Simulation summary

r²SCAN run on Y3N (P-3m1) finished: formation energy = -0.96 eV/atom
HSE06 run on aluminium orthoborate (Cc) finished: calculated band gap = 8.04 eV